Computed values

ωB97M-V/SMD//B3LYP-D4 with no outer waters predicts that [In(H2O)6]³⁺ + C3H6NO2⁻ ⇌ [In(C3H7NO2)(OH)(H2O)4]²⁺ + H2O in water (ligand, in any protonation state: β-alaninate) (remark: this method missed its lab check; the method's mean absolute error on like measurements is 8.1 log units) has a lg K for complex formation at 25 °C of 19.2 and a standard-state reaction Gibbs free energy (25 °C) of -109.7 kJ/mol.
PBE0-D3(BJ)/SMD//B3LYP-D4 with 12 explicit outer waters gives the binding of NH3 to [La(H2O)9]³⁺ in water to give [La(NH3)(H2O)7]³⁺ and 2 H2O (remark: the same calculation in ωB97M-V/SMD missed its lab check; the method's mean absolute error on like measurements is 2.2 log units) a lg K for complex formation at 25 °C of 2.0.
r2SCAN-D4/SMD//B3LYP-D4 with no outer waters gives the aqueous equilibrium [Mn(HO2)(H2O)5]²⁺ + HO2⁻ ⇌ [Mn(HO2)2(H2O)4]⁺ + H2O (ligand, in any protonation state: peroxide) (remark: the same calculation in ωB97M-V/SMD missed its lab check; the method's mean absolute error on like measurements is 8.8 log units; spin-contaminated) a lg K for complex formation at 25 °C of 20.8.
ωB97M-V/SMD//B3LYP-D4 with no outer waters predicts that F⁻ coordination to aqueous [RuF(H2O)5]²⁺ forming [RuF2(H2O)4]⁺ and releasing H2O (remark: this method missed its lab check; the method's mean absolute error on like measurements is 8.1 log units) has a lg K for complex formation at 25 °C of 18.5 and a standard-state reaction Gibbs free energy (25 °C) of -105.3 kJ/mol.
DLPNO-CCSD(T)/CBS//B3LYP-D4 plus ωB97M-V/SMD solvation with no outer waters gives [In(H2O)6]³⁺ + CHN4⁻ ⇌ [In(CHN4)(H2O)5]²⁺ + H2O in water (ligand, in any protonation state: tetrazolate) (remark: the same calculation in ωB97M-V/SMD missed its lab check; the method's mean absolute error on like measurements is 9.5 log units) a lg K for complex formation at 25 °C of 9.1.
r2SCAN-D4/SMD//B3LYP-D4 with no outer waters gives C2H3N binding to [Ni(H2O)6]²⁺ in water (giving [Ni(C2H3N)(H2O)5]²⁺ + H2O) (ligand, in any protonation state: acetonitrile) (remark: the same calculation in ωB97M-V/SMD missed its lab check; the method's mean absolute error on like measurements is 8.8 log units) a lg K for complex formation at 25 °C of 0.9.
ωB97M-V/SMD//B3LYP-D4 with 12 explicit outer waters plus a DLPNO-CCSD(T) correction found without them gives the formation of [Ga(C3H6NO3)(H2O)4]²⁺ and 2 H2O from [Ga(H2O)6]³⁺ and C3H6NO3⁻ in aqueous solution (ligand, in any protonation state: L-serinate) (remark: the same calculation in ωB97M-V/SMD missed its lab check; the method's mean absolute error on like measurements is 2.3 log units) a lg K for complex formation at 25 °C of 11.9.
ωB97M-V/SMD//B3LYP-D4 with no outer waters predicts that [Ce(H2O)8]³⁺ + H2PO4⁻ ⇌ [Ce(H2PO4)(H2O)7]²⁺ + H2O in water (ligand, in any protonation state: phosphate) (remark: this method missed its lab check; the method's mean absolute error on like measurements is 8.1 log units) has a lg K for complex formation at 25 °C of 4.9 and a standard-state reaction Gibbs free energy (25 °C) of -27.9 kJ/mol.
ωB97M-V/SMD//B3LYP-D4 with 12 explicit outer waters gives the aqueous complexation reaction [In(H2O)6]³⁺ + F⁻ = [InF(H2O)5]²⁺ + H2O (remark: this method missed its lab check; the method's mean absolute error on like measurements is 1.8 log units) a lg K for complex formation at 25 °C of 5.2 and a standard-state reaction Gibbs free energy (25 °C) of -29.9 kJ/mol.
PBE0-D3(BJ)/SMD//B3LYP-D4 with no outer waters predicts that the formation of [Zn(C7H6N2)(OH)(H2O)2]⁺ from [Zn(H2O)6]²⁺ and C7H5N2⁻ with release of 3 H2O in aqueous solution (ligand, in any protonation state: benzimidazole) (remark: the same calculation in ωB97M-V/SMD missed its lab check; the method's mean absolute error on like measurements is 8.8 log units) has a lg K for complex formation at 25 °C of 13.4.
r2SCAN-D4/SMD//B3LYP-D4 with 12 explicit outer waters gives [Ru(H2O)6]³⁺ + C3H3N2⁻ ⇌ [Ru(C3H4N2)(OH)(H2O)4]²⁺ + H2O in water (ligand, in any protonation state: pyrazole) (remark: the same calculation in ωB97M-V/SMD missed its lab check; the method's mean absolute error on like measurements is 1.9 log units) a lg K for complex formation at 25 °C of 18.6.
PBE0-D3(BJ)/SMD//B3LYP-D4 with no outer waters gives the aqueous complexation reaction [Fe(H2O)6]³⁺ + SO3²⁻ = [Fe(SO3)(H2O)5]⁺ + H2O (ligand, in any protonation state: sulfite) (remark: the same calculation in ωB97M-V/SMD missed its lab check; the method's mean absolute error on like measurements is 8.8 log units) a lg K for complex formation at 25 °C of 30.8.
PBE0-D3(BJ)/SMD//B3LYP-D4 with 12 explicit outer waters gives [Fe(C6H4O2)(H2O)4]^+ + C6H4O2^2- = [Fe(C6H4O2)2(H2O)2]^- + 2 H2O (aqueous) (ligand, in any protonation state: catecholate) (remark: the same calculation in ωB97M-V/SMD missed its lab check; the method's mean absolute error on like measurements is 2.2 log units; a ligand is largely a radical, so the oxidation state is only formal) a lg K for complex formation at 25 °C of 18.0.
PBE0-D3(BJ)/SMD//B3LYP-D4 with no outer waters gives the formation of [In(C6H4NO2)(H2O)4]²⁺ and 2 H2O from [In(H2O)6]³⁺ and C6H4NO2⁻ in aqueous solution (ligand, in any protonation state: picolinate) (remark: the same calculation in ωB97M-V/SMD missed its lab check; the method's mean absolute error on like measurements is 8.8 log units) a lg K for complex formation at 25 °C of 18.0.
PBE0-D3(BJ)/SMD//B3LYP-D4 with no outer waters predicts that the reaction of aqueous [Cu(H2O)6]2+ with Br- to form [CuBr(H2O)4]+ and 2 H2O (remark: the same calculation in ωB97M-V/SMD missed its lab check; the method's mean absolute error on like measurements is 8.8 log units) has a lg K for complex formation at 25 °C of 10.5.
ωB97M-V/SMD//B3LYP-D4 with no outer waters gives C3H3NS binding to [Ni(H2O)6]²⁺ in water (giving [Ni(C3H3NS)(H2O)5]²⁺ + H2O) (ligand, in any protonation state: thiazole) (remark: this method missed its lab check; the method's mean absolute error on like measurements is 8.1 log units) a lg K for complex formation at 25 °C of 2.6 and a standard-state reaction Gibbs free energy (25 °C) of -14.7 kJ/mol.
DLPNO-CCSD(T)/CBS//B3LYP-D4 plus ωB97M-V/SMD solvation with no outer waters predicts that the aqueous equilibrium [Ag(H2O)5]⁺ + Cl⁻ ⇌ [AgCl(H2O)2] + 3 H2O (remark: the same calculation in ωB97M-V/SMD missed its lab check; the method's mean absolute error on like measurements is 9.5 log units; a structure keeps a stray imaginary mode) has a lg K for complex formation at 25 °C of 15.8.
r2SCAN-D4/SMD//B3LYP-D4 with no outer waters predicts that the aqueous equilibrium [Ni(H2O)6]²⁺ + CH3S⁻ ⇌ [Ni(CH3S)(H2O)5]⁺ + H2O (ligand, in any protonation state: methanethiolate) (remark: the same calculation in ωB97M-V/SMD missed its lab check; the method's mean absolute error on like measurements is 8.8 log units) has a lg K for complex formation at 25 °C of 15.3.
LC-ωPBE-D3(BJ)/SMD//B3LYP-D4 with no outer waters gives NH2OH binding to [Mn(NH2OH)(H2O)5]²⁺ in water (giving [Mn(NH2OH)2(H2O)4]²⁺ + H2O) (ligand, in any protonation state: hydroxylamine) (remark: the same calculation in ωB97M-V/SMD missed its lab check; the method's mean absolute error on like measurements is 8.8 log units) a lg K for complex formation at 25 °C of 2.3.
LC-ωPBE-D3(BJ)/SMD//B3LYP-D4 with no outer waters gives the aqueous complexation reaction [MnF2(H2O)4]⁺ + F⁻ = [MnF3(H2O)3]⁰ + H2O (remark: the same calculation in ωB97M-V/SMD missed its lab check; the method's mean absolute error on like measurements is 8.8 log units) a lg K for complex formation at 25 °C of 17.5.
LC-ωPBE-D3(BJ)/SMD//B3LYP-D4 with no outer waters predicts that CH4N2O binding to [Ni(H2O)6]²⁺ in water (giving [Ni(CH4N2O)(H2O)5]²⁺ + H2O) (ligand, in any protonation state: urea) (remark: the same calculation in ωB97M-V/SMD missed its lab check; the method's mean absolute error on like measurements is 8.8 log units) has a lg K for complex formation at 25 °C of 1.5.
DLPNO-CCSD(T)/CBS//B3LYP-D4 plus ωB97M-V/SMD solvation with no outer waters gives the aqueous equilibrium [Au(H2O)4]³⁺ + C2H2N3⁻ ⇌ [Au(C2H3N3)(OH)(H2O)2]²⁺ + H2O (ligand, in any protonation state: 1,2,4-triazole) (remark: the same calculation in ωB97M-V/SMD missed its lab check; the method's mean absolute error on like measurements is 9.5 log units) a lg K for complex formation at 25 °C of 49.0.
PBE0-D3(BJ)/SMD//B3LYP-D4 with 12 explicit outer waters gives the aqueous equilibrium [Al(H2O)6]³⁺ + C2H3O2⁻ ⇌ [Al(C2H3O2)(H2O)5]²⁺ + H2O (ligand, in any protonation state: acetate) (remark: the same calculation in ωB97M-V/SMD missed its lab check; the method's mean absolute error on like measurements is 2.2 log units) a lg K for complex formation at 25 °C of 4.2.
DLPNO-CCSD(T)/CBS//B3LYP-D4 plus ωB97M-V/SMD solvation with no outer waters gives the aqueous-phase ligand exchange between [SbF3(H2O)2] and F⁻ yielding [SbF4(H2O)]⁻ + H2O (remark: the same calculation in ωB97M-V/SMD missed its lab check; the method's mean absolute error on like measurements is 9.5 log units) a lg K for complex formation at 25 °C of 14.2.